Calculated properties

PBEsol+U+V (U and V by linear response) run on FeSb3O7 (C2221, #20), element: Fe finished: largest moment of an atom by PBEsol+U+V = 3.89 μB
PBEsol+U+V (U and V by linear response) run on calcite-type VBO3, element: V finished: largest moment of an atom by PBEsol+U+V = 1.61 μB